Relaxed structures from a DFT study of these cases:
- B on Si's site with added H near the interface of Si4O5N2 on Si(001)
- B on Si's site near the interface of Si4O5N2 on Si(001)

They can include metastable forms and reference structures, such as a clean host or a free molecule. Learned potentials proposed many of the starting structures, and made any amorphous part.

A periodic cell (BH7N22O54Si153, charge -2), relaxed in r2SCAN:
237
Lattice="11.5491 0 0 0 11.5491 0 -0.5436 -0.5228 28.8671" pbc="T T T"
O 10.928 7.282 0.16
O 0.43 11.334 0.275
O 3.325 11.313 0.315
Si 10.337 11.408 0.514
Si 9.32 3.825 0.576
O 5.166 6.015 0.59
Si 4.966 11.249 0.64
Si 2.214 3.554 0.668
Si 4.59 7.526 0.653
Si 5.21 3.275 0.837
Si 9.49 7.441 1.019
Si 2.294 7.577 1.027
Si 1.87 11.341 1.12
Si 9.595 1.772 1.825
O 5.597 8.074 1.807
Si 5.491 5.227 2.043
Si 1.815 5.515 2.035
Si 9.581 9.575 1.971
Si 5.509 1.448 2.141
Si 1.86 1.817 2.234
Si 9.402 5.5 2.231
Si 5.564 9.656 2.29
Si 1.842 9.417 2.385
Si 7.614 1.713 3.259
Si 11.391 1.843 3.437
Si 11.425 5.547 3.438
Si 7.413 5.59 3.42
Si 7.645 9.642 3.395
Si 3.674 5.552 3.516
Si 11.367 9.444 3.527
Si 3.719 1.719 3.637
Si 3.717 9.551 3.742
Si 7.513 3.633 4.739
Si 7.527 7.598 4.707
Si 7.61 -0.072 4.82
Si 11.382 7.486 4.826
Si 11.406 11.426 4.814
Si 3.721 3.678 4.928
Si 11.414 3.698 4.882
Si 3.722 7.503 4.889
Si 3.669 11.437 5.053
Si 9.433 7.521 6.146
Si 5.668 3.67 6.225
Si 9.435 3.691 6.166
Si 1.757 7.524 6.206
Si 5.675 7.552 6.189
Si 5.682 11.421 6.226
Si 9.502 11.434 6.201
Si 1.783 3.696 6.274
Si 1.715 11.398 6.295
Si 9.451 5.615 7.546
Si 9.475 9.47 7.514
Si 1.747 1.771 7.62
Si 5.63 1.762 7.599
Si 9.465 1.787 7.578
Si 1.817 5.646 7.625
Si 5.662 5.622 7.552
Si 1.787 9.432 7.593
Si 5.636 9.478 7.556
Si 3.689 1.749 8.941
Si 7.542 1.756 8.946
Si -0.162 5.628 8.923
Si 7.555 5.633 8.938
Si -0.156 9.477 8.902
Si 7.56 9.483 8.901
Si 11.378 1.773 8.965
Si 3.781 5.806 8.978
Si 3.736 9.307 8.952
B 3.94 7.568 10.016
Si 3.696 3.737 10.236
Si -0.173 -0.171 10.32
Si 7.519 -0.17 10.316
Si -0.168 3.696 10.3
Si 7.516 3.684 10.271
Si 7.496 7.583 10.276
Si 11.321 7.581 10.274
Si 3.667 11.314 10.26
H 2.86 7.512 10.751
Si 5.435 7.624 11.407
Si 9.431 3.643 11.612
Si 1.785 3.671 11.628
Si 5.584 3.684 11.629
Si 9.423 7.599 11.624
Si 1.772 -0.17 11.678
Si 5.552 -0.173 11.655
Si 9.446 -0.158 11.684
Si 1.485 7.583 11.846
Si 9.453 5.612 12.841
Si 5.49 5.731 12.782
Si 5.549 1.75 13.007
Si 1.734 1.763 13.047
Si 1.703 5.577 12.995
Si 5.561 9.455 13.022
Si 9.425 1.761 13.053
Si 1.757 9.499 13.116
Si 9.417 9.488 13.075
Si 7.461 5.792 14.009
Si -0.26 5.426 14.269
Si 3.679 5.683 14.291
Si -0.203 1.716 14.438
Si 7.459 1.733 14.381
Si 3.659 1.815 14.43
Si -0.194 9.435 14.418
Si 3.7 9.456 14.508
Si 7.491 9.608 14.476
Si 7.294 3.877 15.272
Si -0.15 7.369 15.522
Si 7.499 7.548 15.578
Si 3.59 3.814 15.735
Si -0.239 -0.216 15.826
Si 3.71 -0.106 15.807
Si 11.249 3.599 15.855
Si 3.71 7.478 15.863
Si 7.586 -0.034 16.034
Si 9.039 3.868 16.737
Si 5.593 4.454 16.796
Si 9.461 7.095 16.764
Si 5.756 6.8 16.944
Si 1.662 6.883 16.917
Si 1.716 0.176 17.015
H 1.716 1.674 17.058
Si 1.677 4.375 17.055
Si 5.555 -0.045 17.296
N 9.256 5.437 17.414
Si 9.643 -0.013 17.483
O 8.271 2.767 17.772
O 1.35 7.846 18.231
O 5.345 10.115 18.222
N 5.63 1.339 18.433
O 6.008 3.954 18.351
N 9.748 7.641 18.418
O 6.265 6.981 18.511
O 9.456 10.253 18.479
O 10.189 1.129 18.576
Si 6.874 2.602 18.598
O 1.969 3.721 18.553
Si 9.679 6.013 18.939
Si 1.821 -0.051 19.346
Si 9.368 8.946 19.42
O 11.11 5.446 19.461
N 3.536 -0.103 19.628
O 3.396 8.669 19.579
Si 4.408 9.943 19.557
Si 1.785 8.377 19.682
Si 4.521 1.319 19.789
Si 7.121 7.065 19.882
N 1.025 1.492 19.957
Si 1.905 3.041 20.023
N 7.782 8.668 20.023
Si 10.847 1.328 20.054
O 7.384 2.323 20.107
N 8.47 5.926 20.128
N 1.163 9.992 20.053
N 3.466 2.527 20.574
O 1.338 7.105 20.683
O 7.544 -0.299 20.82
Si 0.429 5.703 20.812
O 10.35 9.033 20.771
O 5.393 9.709 20.824
O 10.598 0.005 20.949
O 10.136 2.511 20.919
H 6.136 6.836 20.941
O 1.309 4.298 20.976
Si 6.998 9.746 21.074
Si 7.03 1.191 21.232
Si -0.116 10.195 21.185
N 5.35 1.158 21.347
Si 9.003 5.651 21.729
N 10.738 5.869 22.032
H 2.877 0.53 22.095
Si 3.863 1.614 22.072
O 8.608 4.165 22.239
Si 9.233 2.68 22.276
O 7.974 1.662 22.46
O 8.099 6.703 22.567
O 7.303 9.277 22.612
O 0.543 10.357 22.674
Si 7.228 7.822 23.325
O 5.643 7.423 23.375
O 3.945 2.047 23.647
O 10.151 2.454 23.579
H 1.256 4.731 23.727
Si 10.958 6.163 23.718
O 10.803 7.749 24.069
Si 1.011 10.888 24.16
H 7.078 4.391 24.335
N 0.862 5.462 24.305
O 3.234 8.09 24.339
O 2.518 -0.068 24.374
O 9.649 5.539 24.465
O 0.055 0.557 24.609
Si 4.713 7.513 24.698
Si 3.589 1.04 24.919
Si 10.491 1.671 24.947
N 7.839 7.755 24.926
N 0.883 9.485 25.128
N 7.114 4.958 25.171
Si 8.388 6.092 25.326
Si 10.911 8.755 25.346
O 4.923 0.268 25.417
O 4.607 6.028 25.383
O 9.797 9.918 25.435
Si 2.203 8.503 25.546
O 9.22 0.922 25.617
N 5.383 8.624 25.825
O 11.028 2.782 25.977
Si 1.356 5.544 25.963
Si 7.063 8.834 26.045
N 7.282 10.555 26.028
O 3.041 1.952 26.136
Si 5.741 5.144 26.178
O 1.817 7.074 26.209
Si 8.91 11.015 26.259
O 2.487 4.466 26.386
Si 5.937 -0.082 26.659
O 10.891 7.91 26.717
O 2.965 9.385 26.651
N 5.108 3.672 26.797
N 8.877 6.16 26.947
Si 3.414 3.287 27.024
N 0.012 5.252 27.001
Si 4.457 9.103 27.181
O 6.498 1.301 27.291
Si -0.378 3.611 27.354
O 6.308 6.037 27.42
Si 10.469 6.507 27.428
O 7.461 8.381 27.559
O 9.243 11.003 27.845
Si 6.089 2.749 27.941
N 5.109 10.537 27.881
Si 7.64 6.796 27.966
O 0.746 2.838 28.2
O 4.369 7.872 28.204
O 9.896 3.583 28.307
O 7.452 3.434 28.476
H 1.231 7.296 28.536
N 3.206 2.983 28.731

A periodic cell (BH7N22O54Si153, charge -1, net moment 1 μB), relaxed in r2SCAN:
237
Lattice="11.5491 0 0 0 11.5491 0 -0.5436 -0.5228 28.8671" pbc="T T T"
O 10.912 7.292 0.166
O 3.299 11.32 0.324
O 0.394 11.352 0.306
Si 10.299 11.421 0.517
Si 9.302 3.837 0.584
O 5.145 6.02 0.594
Si 4.942 11.249 0.635
Si 2.193 3.555 0.661
Si 4.57 7.532 0.656
Si 5.19 3.279 0.835
Si 9.47 7.447 1.016
Si 2.271 7.584 1.025
Si 1.844 11.349 1.13
Si 9.565 1.787 1.844
O 5.563 8.072 1.828
Si 5.466 5.232 2.043
Si 1.792 5.52 2.032
Si 9.551 9.58 1.975
Si 5.479 1.453 2.145
Si 1.839 1.824 2.244
Si 9.378 5.512 2.239
Si 5.532 9.659 2.294
Si 1.816 9.42 2.388
Si 7.569 1.717 3.288
Si 11.367 1.851 3.447
Si 7.385 5.598 3.424
Si 11.404 5.552 3.441
Si 7.611 9.649 3.402
Si 3.648 5.556 3.518
Si 11.339 9.451 3.529
Si 3.694 1.718 3.649
Si 3.688 9.556 3.749
Si 7.486 7.602 4.712
Si 7.564 -0.076 4.841
Si 7.477 3.651 4.759
Si 11.357 7.492 4.825
Si 11.378 11.431 4.819
Si 3.697 3.682 4.931
Si 11.391 3.706 4.889
Si 3.695 7.506 4.892
Si 3.639 11.436 5.067
Si 9.399 7.525 6.134
Si 9.469 -0.111 6.198
Si 9.409 3.691 6.168
Si 1.731 7.528 6.208
Si 5.638 7.553 6.205
Si 1.762 3.697 6.278
Si 5.625 3.691 6.256
Si 1.687 11.397 6.304
Si 5.639 11.402 6.26
Si 9.404 5.62 7.536
Si 9.427 9.473 7.503
Si 1.733 1.772 7.625
Si 5.614 1.764 7.605
Si 9.452 1.786 7.581
Si 1.791 5.647 7.633
Si 5.6 5.649 7.607
Si 1.753 9.433 7.605
Si 5.567 9.456 7.603
Si 3.678 1.75 8.946
Si 7.525 5.638 8.949
Si 11.348 5.601 8.901
Si 7.525 9.476 8.904
Si 11.339 9.457 8.889
Si 7.53 1.757 8.95
Si 11.368 1.76 8.966
Si 3.657 9.279 9.033
Si 3.699 5.842 9.068
Si 3.686 3.734 10.243
Si -0.18 7.544 10.241
B 3.706 7.586 10.234
Si 7.516 -0.17 10.317
Si -0.172 3.685 10.291
Si 7.513 3.687 10.276
Si 7.48 7.583 10.29
Si 3.658 11.325 10.27
Si -0.166 11.36 10.313
H 1.425 8.986 10.654
Si 5.386 7.635 11.446
Si 1.987 7.679 11.43
Si 9.435 3.646 11.609
Si 1.781 3.686 11.627
Si 5.585 3.692 11.63
Si 9.453 7.6 11.614
Si 1.78 -0.169 11.697
Si 5.553 -0.168 11.658
Si 9.456 -0.159 11.671
Si 9.477 5.618 12.834
Si 5.52 5.736 12.796
Si 1.765 5.661 12.888
Si 1.75 1.776 13.043
Si 5.562 1.757 13.003
Si 9.444 1.759 13.044
Si 5.593 9.47 13.043
Si 1.864 9.455 13.078
Si 9.462 9.488 13.06
Si 7.496 5.795 14.008
Si -0.191 5.469 14.207
Si 3.69 5.7 14.276
Si -0.178 1.718 14.425
Si 7.478 1.732 14.368
Si 3.675 1.828 14.425
Si -0.123 9.412 14.368
Si 3.743 9.476 14.534
Si 7.542 9.609 14.466
Si 7.32 3.875 15.261
Si -0.119 7.372 15.517
Si 7.531 7.553 15.574
Si 3.608 3.831 15.721
Si -0.173 -0.238 15.785
Si 3.747 -0.082 15.811
Si -0.257 3.634 15.802
Si 3.742 7.485 15.864
Si 7.619 -0.024 16.028
Si 9.067 3.873 16.719
Si 5.622 4.454 16.784
Si 9.49 7.091 16.758
Si 5.784 6.803 16.934
Si 1.692 6.888 16.915
Si 1.753 0.18 17.012
H 1.729 1.678 17.042
Si 1.704 4.382 17.049
Si 5.588 -0.036 17.299
N 9.286 5.435 17.403
Si 9.686 -0.041 17.454
O 8.309 2.77 17.759
O 1.372 7.846 18.226
O 5.369 10.118 18.209
O 6.044 3.957 18.336
N 5.66 1.347 18.427
N 9.773 7.638 18.406
O 10.244 1.117 18.521
O 1.98 3.719 18.542
O 6.285 6.98 18.5
O 9.477 10.241 18.456
Si 6.91 2.606 18.59
Si 9.699 6.011 18.935
Si 1.847 -0.05 19.346
Si 9.389 8.941 19.411
O 11.129 5.446 19.457
Si 4.431 9.945 19.547
N 3.563 -0.098 19.615
O 3.417 8.672 19.563
Si 1.808 8.378 19.68
Si 4.545 1.326 19.783
N 1.047 1.492 19.944
Si 7.138 7.065 19.875
Si 10.869 1.325 20.022
Si 1.923 3.043 20.017
N 7.802 8.668 20.01
O 7.417 2.321 20.096
N 8.486 5.928 20.118
N 1.188 9.994 20.051
N 3.485 2.529 20.566
O 1.356 7.106 20.677
O 7.563 -0.301 20.807
Si 0.444 5.705 20.811
O 10.371 9.03 20.758
O 5.413 9.709 20.812
O 10.607 0 20.906
O 10.152 2.504 20.887
H 6.147 6.839 20.929
O 1.325 4.299 20.968
Si 7.018 9.745 21.065
Si 7.054 1.19 21.223
Si -0.102 10.198 21.173
N 5.374 1.167 21.339
Si 9.014 5.65 21.723
N 10.749 5.875 22.029
H 2.906 0.525 22.084
Si 3.884 1.615 22.067
O 8.63 4.159 22.22
Si 9.259 2.675 22.255
O 8.002 1.656 22.448
O 8.098 6.694 22.56
O 7.317 9.271 22.602
O 0.536 10.375 22.669
Si 7.23 7.818 23.319
O 5.642 7.429 23.372
O 3.953 2.047 23.642
O 10.178 2.449 23.558
H 1.25 4.73 23.737
Si 10.956 6.166 23.718
O 10.795 7.752 24.073
Si 1.007 10.893 24.159
H 7.073 4.386 24.339
N 0.856 5.464 24.311
O 3.228 8.091 24.338
O 2.515 -0.062 24.366
O 9.644 5.539 24.461
O 0.055 0.559 24.628
Si 4.709 7.514 24.693
Si 3.585 1.044 24.913
Si 10.486 1.674 24.94
N 7.834 7.754 24.923
N 0.878 9.487 25.124
N 7.109 4.955 25.174
Si 8.383 6.09 25.323
Si 10.905 8.759 25.347
O 4.915 0.271 25.422
O 4.602 6.029 25.378
O 9.79 9.922 25.445
Si 2.196 8.504 25.543
O 9.208 0.927 25.6
N 5.377 8.623 25.826
O 10.999 2.791 25.978
Si 1.345 5.549 25.968
Si 7.059 8.835 26.041
N 7.272 10.558 26.031
O 3.032 1.957 26.129
Si 5.733 5.145 26.175
O 1.808 7.078 26.214
Si 8.899 11.024 26.254
O 2.476 4.471 26.394
Si 5.927 -0.079 26.662
O 10.884 7.915 26.721
O 2.958 9.384 26.652
N 5.097 3.674 26.8
N 8.869 6.161 26.947
Si 3.402 3.289 27.02
N 0.002 5.256 27.011
Si 4.45 9.102 27.179
O 6.485 1.301 27.305
Si -0.398 3.615 27.355
O 6.295 6.037 27.422
Si 10.458 6.513 27.431
O 7.454 8.383 27.557
O 9.224 11.028 27.846
Si 6.076 2.753 27.942
N 5.095 10.539 27.886
Si 7.627 6.798 27.959
O 0.723 2.83 28.201
O 4.363 7.88 28.215
O 9.886 3.591 28.326
O 7.433 3.44 28.489
H 1.21 7.302 28.535
N 3.187 2.983 28.731

A periodic cell (BH7N22O54Si153), relaxed in r2SCAN:
237
Lattice="11.5491 0 0 0 11.5491 0 -0.5436 -0.5228 28.8671" pbc="T T T"
O 10.921 7.292 0.162
O 3.312 11.326 0.325
O 0.406 11.354 0.3
Si 10.312 11.421 0.506
Si 9.309 3.839 0.573
O 5.156 6.024 0.592
Si 4.955 11.253 0.627
Si 2.201 3.557 0.655
Si 4.58 7.536 0.653
Si 5.199 3.281 0.827
Si 9.479 7.448 1.007
Si 2.28 7.587 1.014
Si 1.855 11.352 1.122
Si 9.578 1.789 1.831
O 5.565 8.073 1.836
Si 5.478 5.234 2.036
Si 1.801 5.524 2.022
Si 9.564 9.582 1.963
Si 5.492 1.457 2.141
Si 1.848 1.826 2.236
Si 9.39 5.514 2.229
Si 5.543 9.664 2.286
Si 1.828 9.422 2.378
Si 7.589 1.72 3.273
Si 11.377 1.856 3.435
Si 7.399 5.601 3.414
Si 11.415 5.556 3.43
Si 7.626 9.654 3.388
Si 3.657 5.56 3.507
Si 11.351 9.455 3.517
Si 3.703 1.723 3.638
Si 3.698 9.564 3.739
Si 7.5 3.652 4.742
Si 7.51 7.609 4.695
Si 7.586 -0.071 4.826
Si 11.368 7.497 4.811
Si 11.388 11.437 4.805
Si 3.705 3.688 4.92
Si 11.402 3.71 4.877
Si 3.708 7.512 4.876
Si 3.648 11.443 5.056
Si 9.418 7.53 6.129
Si 9.487 -0.108 6.192
Si 5.644 3.679 6.226
Si 9.425 3.698 6.16
Si 1.744 7.533 6.19
Si 5.659 7.557 6.177
Si 5.657 11.42 6.233
Si 1.769 3.703 6.268
Si 1.694 11.412 6.29
Si 9.433 5.626 7.531
Si 9.458 9.476 7.504
Si 1.735 1.781 7.617
Si 5.622 1.768 7.595
Si 9.456 1.792 7.57
Si 5.651 5.64 7.557
Si 1.801 5.659 7.617
Si 1.768 9.441 7.58
Si 5.619 9.47 7.559
Si 3.68 1.76 8.932
Si 7.535 1.758 8.94
Si 7.547 5.628 8.934
Si 11.37 5.623 8.913
Si 7.55 9.485 8.898
Si 11.374 9.493 8.893
Si 11.367 1.78 8.954
Si 3.749 5.805 8.991
Si 3.702 9.334 8.959
B 3.924 7.599 10.053
Si 3.695 3.738 10.239
Si 11.306 7.586 10.243
Si -0.18 -0.16 10.309
Si 7.516 -0.165 10.311
Si -0.181 3.697 10.291
Si 7.513 3.684 10.269
Si 7.496 7.577 10.263
Si 3.668 11.335 10.26
H 2.833 7.554 10.848
Si 5.446 7.637 11.446
Si 9.427 3.645 11.61
Si 1.776 3.658 11.613
Si 5.588 3.685 11.627
Si 9.412 7.605 11.633
Si 1.768 -0.166 11.665
Si 5.554 -0.163 11.654
Si 9.445 -0.154 11.675
Si 1.52 7.558 11.798
Si 9.45 5.611 12.84
Si 5.501 5.726 12.79
Si 1.745 1.757 13.046
Si 5.555 1.755 13.006
Si 9.431 1.762 13.05
Si 1.73 5.545 12.996
Si 5.575 9.475 13.035
Si 1.779 9.505 13.108
Si 9.419 9.498 13.069
Si 7.469 5.793 14.017
Si -0.255 5.437 14.261
Si 3.691 5.679 14.301
Si -0.192 1.713 14.427
Si 7.465 1.729 14.376
Si 3.668 1.811 14.429
Si -0.193 9.425 14.41
Si 3.714 9.452 14.515
Si 7.507 9.611 14.481
Si 7.3 3.873 15.267
Si -0.145 7.366 15.532
Si 7.508 7.55 15.583
Si 3.598 3.809 15.738
Si -0.201 -0.225 15.811
Si 3.725 -0.105 15.806
Si -0.284 3.607 15.837
Si 3.719 7.473 15.871
Si 7.596 -0.024 16.038
Si 9.041 3.864 16.734
Si 5.606 4.447 16.798
Si 9.464 7.085 16.774
Si 5.766 6.798 16.949
Si 1.669 6.88 16.926
Si 1.738 0.166 17.021
H 1.728 1.665 17.034
Si 1.687 4.37 17.061
Si 5.565 -0.047 17.306
N 9.267 5.427 17.409
Si 9.659 -0.041 17.475
O 8.28 2.754 17.755
O 1.355 7.845 18.227
O 5.349 10.105 18.208
O 6.026 3.949 18.343
N 5.635 1.339 18.424
N 9.756 7.631 18.413
O 10.219 1.116 18.533
O 1.972 3.706 18.544
O 6.271 6.972 18.507
O 9.458 10.23 18.458
Si 6.886 2.593 18.597
Si 9.686 6.002 18.945
Si 1.832 -0.06 19.358
Si 9.372 8.933 19.422
O 11.119 5.439 19.454
N 3.548 -0.109 19.614
O 3.402 8.662 19.561
Si 4.416 9.934 19.552
Si 1.793 8.37 19.686
Si 4.527 1.315 19.791
N 1.031 1.482 19.944
Si 7.124 7.055 19.888
Si 10.853 1.319 20.034
Si 1.911 3.033 20.025
N 7.785 8.659 20.016
O 7.399 2.31 20.098
N 8.472 5.917 20.124
N 1.172 9.986 20.053
N 3.472 2.52 20.568
O 1.344 7.096 20.675
O 7.548 -0.308 20.803
Si 0.432 5.696 20.814
O 10.358 9.023 20.763
O 5.399 9.7 20.814
O 10.592 -0.009 20.911
O 10.137 2.501 20.892
H 6.129 6.826 20.936
O 1.312 4.289 20.967
Si 7.004 9.739 21.072
Si 7.041 1.181 21.23
Si -0.114 10.191 21.183
N 5.36 1.157 21.34
Si 9.005 5.644 21.732
N 10.74 5.867 22.028
H 2.892 0.523 22.09
Si 3.873 1.611 22.074
O 8.614 4.154 22.226
Si 9.246 2.671 22.263
O 7.99 1.65 22.451
O 8.094 6.697 22.558
O 7.31 9.272 22.606
O 0.534 10.372 22.67
Si 7.228 7.818 23.323
O 5.641 7.427 23.372
O 3.948 2.047 23.645
O 10.171 2.448 23.559
H 1.236 4.712 23.742
Si 10.957 6.164 23.718
O 10.799 7.749 24.069
Si 1.009 10.892 24.161
H 7.074 4.384 24.34
N 0.859 5.462 24.306
O 3.23 8.096 24.338
O 2.518 -0.067 24.368
O 9.643 5.537 24.458
O 0.058 0.56 24.622
Si 4.709 7.516 24.693
Si 3.585 1.041 24.916
Si 10.49 1.675 24.94
N 7.837 7.753 24.924
N 0.88 9.487 25.125
N 7.11 4.956 25.173
Si 8.385 6.089 25.322
Si 10.907 8.758 25.343
O 4.92 0.273 25.419
O 4.601 6.032 25.381
O 9.793 9.921 25.437
Si 2.199 8.505 25.544
O 9.213 0.929 25.603
N 5.381 8.625 25.825
O 11.01 2.792 25.972
Si 1.351 5.55 25.962
Si 7.062 8.836 26.04
N 7.277 10.558 26.027
O 3.035 1.953 26.134
Si 5.735 5.149 26.173
O 1.811 7.078 26.211
Si 8.905 11.023 26.248
O 2.479 4.47 26.391
Si 5.936 -0.076 26.655
O 10.885 7.916 26.719
O 2.959 9.383 26.657
N 5.101 3.676 26.798
N 8.873 6.159 26.947
Si 3.406 3.289 27.015
N 0.008 5.257 27.008
Si 4.455 9.107 27.176
O 6.495 1.303 27.3
Si -0.39 3.617 27.348
O 6.298 6.038 27.422
Si 10.463 6.513 27.426
O 7.459 8.385 27.557
O 9.231 11.023 27.841
Si 6.083 2.755 27.932
N 5.103 10.544 27.882
Si 7.631 6.799 27.954
O 0.727 2.832 28.2
O 4.378 7.891 28.221
O 9.891 3.59 28.317
O 7.436 3.444 28.489
H 1.217 7.308 28.526
N 3.194 2.986 28.73

A periodic cell (BH7N22O54Si153), relaxed in r2SCAN:
237
Lattice="11.5491 0 0 0 11.5491 0 -0.5436 -0.5228 28.8671" pbc="T T T"
O 10.911 7.3 0.167
O 3.297 11.331 0.322
O 0.39 11.362 0.305
Si 10.296 11.432 0.508
Si 9.3 3.848 0.58
O 5.143 6.029 0.592
Si 4.94 11.258 0.625
Si 2.193 3.563 0.653
Si 4.569 7.541 0.651
Si 5.19 3.287 0.827
Si 9.467 7.455 1.009
Si 2.268 7.595 1.014
Si 1.842 11.359 1.123
Si 9.561 1.797 1.84
O 5.55 8.078 1.837
Si 5.464 5.241 2.038
Si 1.79 5.531 2.021
Si 9.547 9.589 1.966
Si 5.473 1.462 2.138
Si 1.836 1.834 2.237
Si 9.375 5.524 2.235
Si 5.527 9.669 2.286
Si 1.814 9.429 2.379
Si 7.561 1.728 3.278
Si 11.366 1.863 3.44
Si 7.381 5.61 3.418
Si 11.402 5.563 3.432
Si 7.607 9.661 3.392
Si 3.643 5.567 3.509
Si 11.336 9.463 3.518
Si 3.689 1.731 3.641
Si 3.683 9.57 3.742
Si 7.468 3.662 4.748
Si 7.479 7.617 4.703
Si 7.551 -0.065 4.83
Si 11.354 7.505 4.813
Si 11.376 11.442 4.809
Si 3.691 3.696 4.923
Si 11.389 3.719 4.881
Si 3.693 7.518 4.881
Si 3.634 11.45 5.057
Si 9.395 7.538 6.12
Si 9.46 -0.086 6.178
Si 5.617 3.701 6.246
Si 9.401 3.695 6.15
Si 1.728 7.541 6.195
Si 5.632 7.563 6.199
Si 1.759 3.711 6.274
Si 1.685 11.415 6.296
Si 5.63 11.411 6.254
Si 9.382 5.624 7.512
Si 9.402 9.498 7.475
Si 1.735 1.787 7.62
Si 5.616 1.775 7.594
Si 9.45 1.8 7.576
Si 1.794 5.669 7.625
Si 5.588 5.659 7.598
Si 1.764 9.444 7.591
Si 5.556 9.463 7.599
Si 11.329 9.546 8.835
Si 3.684 1.764 8.932
Si 7.529 1.766 8.943
Si 7.511 5.635 8.939
Si 11.334 5.586 8.866
Si 7.514 9.494 8.899
Si 11.371 1.785 8.959
Si 3.651 9.3 9.043
Si 3.693 5.844 9.072
Si 11.063 7.594 10.054
Si 3.696 3.736 10.242
B 3.701 7.6 10.245
Si -0.172 -0.155 10.319
Si 7.515 -0.157 10.314
Si -0.173 3.699 10.304
Si 7.512 3.691 10.273
Si 7.434 7.587 10.264
Si 3.671 11.346 10.264
H 0.775 7.689 11.01
Si 5.389 7.643 11.471
Si 9.431 3.65 11.61
Si 1.796 3.663 11.624
Si 5.592 3.693 11.632
Si 9.352 7.614 11.638
Si 1.79 -0.166 11.675
Si 5.559 -0.158 11.662
Si 9.45 -0.144 11.672
Si 2.26 7.564 11.678
Si 9.492 5.618 12.833
Si 5.542 5.73 12.807
Si 1.823 5.596 12.942
Si 5.57 1.763 13.011
Si 1.755 1.761 13.051
Si 9.448 1.769 13.051
Si 1.884 9.472 13.075
Si 5.608 9.485 13.052
Si 9.46 9.509 13.064
Si 7.517 5.799 14.02
Si -0.176 5.479 14.212
Si 3.74 5.67 14.32
Si -0.173 1.715 14.428
Si 7.484 1.736 14.376
Si 3.685 1.82 14.433
Si -0.115 9.403 14.359
Si 3.762 9.484 14.543
Si 7.55 9.619 14.483
Si 7.33 3.879 15.268
Si -0.11 7.375 15.525
Si 7.54 7.558 15.583
Si -0.161 -0.245 15.782
Si 3.756 -0.081 15.825
Si -0.245 3.636 15.802
Si 3.628 3.808 15.757
Si 3.751 7.485 15.872
Si 7.628 -0.014 16.038
Si 9.078 3.875 16.726
Si 5.639 4.454 16.802
Si 9.497 7.094 16.768
Si 5.792 6.807 16.945
Si 1.7 6.89 16.926
Si 1.758 0.175 17.02
H 1.728 1.673 17.031
Si 1.713 4.382 17.06
Si 5.598 -0.032 17.312
N 9.3 5.437 17.404
Si 9.697 -0.045 17.458
O 8.322 2.767 17.756
O 1.379 7.852 18.228
O 5.38 10.119 18.21
O 6.069 3.963 18.346
N 5.669 1.354 18.427
N 9.782 7.64 18.409
O 10.263 1.116 18.511
O 1.981 3.715 18.546
O 6.296 6.983 18.503
O 9.48 10.238 18.453
Si 6.926 2.604 18.598
Si 9.71 6.012 18.942
Si 1.856 -0.05 19.359
Si 9.395 8.942 19.418
O 11.141 5.449 19.457
N 3.574 -0.095 19.61
O 3.426 8.674 19.558
Si 4.44 9.946 19.55
Si 1.817 8.38 19.687
Si 4.554 1.331 19.788
N 1.056 1.49 19.946
Si 7.146 7.065 19.884
Si 10.877 1.325 20.021
Si 1.93 3.044 20.027
N 7.808 8.668 20.013
O 7.436 2.314 20.098
N 8.494 5.928 20.119
N 1.197 9.996 20.057
N 3.493 2.532 20.567
O 1.366 7.106 20.678
O 7.571 -0.302 20.806
Si 0.452 5.707 20.818
O 10.38 9.03 20.758
O 5.42 9.71 20.814
O 10.609 -0.002 20.896
O 10.159 2.505 20.881
H 6.15 6.836 20.93
O 1.331 4.299 20.971
Si 7.025 9.746 21.07
Si 7.066 1.188 21.229
Si -0.096 10.201 21.179
N 5.385 1.173 21.339
Si 9.02 5.651 21.728
N 10.755 5.878 22.029
H 2.921 0.524 22.084
Si 3.895 1.619 22.072
O 8.636 4.159 22.217
Si 9.269 2.676 22.254
O 8.015 1.655 22.451
O 8.1 6.697 22.556
O 7.325 9.273 22.605
O 0.538 10.387 22.671
Si 7.234 7.82 23.321
O 5.645 7.434 23.369
O 3.959 2.054 23.644
O 10.193 2.454 23.552
H 1.238 4.718 23.748
Si 10.961 6.171 23.721
O 10.8 7.756 24.075
Si 1.011 10.902 24.164
H 7.076 4.387 24.341
N 0.86 5.469 24.312
O 3.23 8.098 24.336
O 2.52 -0.056 24.365
O 9.646 5.542 24.458
O 0.061 0.566 24.636
Si 4.711 7.52 24.689
Si 3.587 1.05 24.913
Si 10.49 1.682 24.939
N 7.838 7.757 24.923
N 0.881 9.494 25.125
N 7.111 4.959 25.173
Si 8.386 6.093 25.322
Si 10.907 8.766 25.348
O 4.918 0.279 25.422
O 4.603 6.035 25.375
O 9.792 9.928 25.443
Si 2.199 8.51 25.541
O 9.208 0.935 25.592
N 5.38 8.628 25.823
O 10.993 2.803 25.977
Si 1.348 5.557 25.968
Si 7.062 8.841 26.038
N 7.274 10.564 26.028
O 3.033 1.962 26.129
Si 5.734 5.152 26.171
O 1.809 7.086 26.214
Si 8.9 11.033 26.246
O 2.477 4.479 26.395
Si 5.932 -0.072 26.658
O 10.883 7.924 26.724
O 2.96 9.389 26.653
N 5.098 3.681 26.798
N 8.871 6.164 26.947
Si 3.403 3.296 27.014
N 0.004 5.265 27.014
Si 4.454 9.11 27.174
O 6.49 1.307 27.305
Si -0.399 3.625 27.353
O 6.294 6.042 27.421
Si 10.46 6.521 27.43
O 7.456 8.39 27.555
O 9.222 11.042 27.841
Si 6.079 2.76 27.934
N 5.097 10.548 27.883
Si 7.627 6.804 27.952
O 0.721 2.835 28.198
O 4.372 7.894 28.219
O 9.889 3.601 28.332
O 7.432 3.45 28.489
H 1.205 7.318 28.526
N 3.187 2.992 28.729
